optB88-vdW gives the neutral V_Se defect (site 1 of 6) in Hf4 S1 Se6 Te1 (No. 156) (relative to the pure elements, supercell of 36 atoms) (remark: doubtful: it includes the strain energy of another functional's geometry) a formation enthalpy of 3.69 eV.